PBE+SOC gives PbNbCSn (P3m1) a density of states within about 0.2 eV of the Fermi energy of 0.621 states/eV per atom and an avg. Fermi velocity v$_F$ of 4.221 10⁵ m/s. LDA predicts that B2 TiCu has a density of states within about 0.2 eV of the Fermi energy of 1.838 states/eV per atom and an avg. Fermi velocity v$_F$ of 2.046 10⁵ m/s. rSCAN predicts that ordered Ge$_{0.75}$Sn$_{0.25}$ (P$\bar{4}$m2) has a density of states within about 0.2 eV of the Fermi energy of 0.030 states/eV per atom. PBE predicts that Ni$_3$Cu$_2$Al$_5$ (P4/mmm) (+1.5% axial strain in the [110] direction) (remark: doubtful: the k-mesh, or the interpolation on it, may be too coarse) has a density of states within about 0.2 eV of the Fermi energy of 0.273 states/eV per atom. WC predicts that PdNi$_3$ (R$\bar{3}$m) has a density of states within about 0.2 eV of the Fermi energy of 1.613 states/eV per atom, an avg. Fermi velocity v$_F$ of 2.575 10⁵ m/s, a spin polarisation of the electronic states near the Fermi level of -77.23 % and a largest atomic spin magnetic moment of 0.713 Bohr magnetons. LDA predicts that ordered NiGe$_{0.5}$Si$_{0.5}$ (P2$_1$) (under biaxial strain of -2.4% in the (001) plane) has a density of states within about 0.2 eV of the Fermi energy of 0.375 states/eV per atom. r2SCAN+rVV10 predicts that TiMoSSe$_3$ (P3m1) has a density of states within about 0.2 eV of the Fermi energy of 0.141 states/eV per atom. PW91 predicts that α-gallium (-2.4% axial strain in the [010] direction) has a density of states within about 0.2 eV of the Fermi energy of 0.230 states/eV per atom. optB88-vdW predicts that BaSiN$_2$ (P$\bar{6}$m2) has a density of states within about 0.2 eV of the Fermi energy of 0.424 states/eV per atom and an avg. Fermi velocity v$_F$ of 5.731 10⁵ m/s. LDA gives δ-titanium dihydride (Fm$\bar{3}$m) (+1.2% axial strain in the [111] direction) a density of states within about 0.2 eV of the Fermi energy of 0.559 states/eV per atom, an avg. Fermi velocity v$_F$ of 1.865 10⁵ m/s, an E$_{strain}$ of -0.292 meV/atom and a tension-positive uniaxial stress of -0.492 GPa. PBE+D3(BJ) gives AlBNSb (Pmm2) a density of states within about 0.2 eV of the Fermi energy of 0.244 states/eV per atom. PBEsol predicts that KBi2 (Fd-3m) (+2.4% biaxial strain in the (001) plane) (remark: doubtful) has a density of states within about 0.2 eV of the Fermi energy of 0.595 states/eV per atom. r2SCAN gives Hf2ZrNbSi4 (Pmm2) a density of states within about 0.2 eV of the Fermi energy of 0.412 states/eV per atom. PBE predicts that PdAuSn8 (C222) has a density of states within about 0.2 eV of the Fermi energy of 0.368 states/eV per atom. r2SCAN+rVV10 gives TiReS$_3$Se (P3m1) a density of states within about 0.2 eV of the Fermi energy of 0.595 states/eV per atom. PBE gives BaSnO2Cl2 (P4mm) (remark: doubtful) a density of states within about 0.2 eV of the Fermi energy of 0.094 states/eV per atom.